DFT results

iridium trifluoride (space group R-3c, #167) by DFT (r2SCAN) (remark: without LO-TO splitting) → ω_max(Γ) 586 cm^-1
potassium lutetium double phosphate (space group P21/m, #11) by DFT (r2SCAN) (remark: without LO-TO splitting) → ω_max(Γ) 1132 cm^-1
LaMgFeSnO6 (space group Pc, #7) by r²SCAN+U (remark: without LO-TO splitting) → ω_max(Γ) 700 cm^-1
Ba2SiP2 (space group P21/c, #14) by r²SCAN+rVV10 (remark: without LO-TO splitting) → ω_max(Γ) 529 cm^-1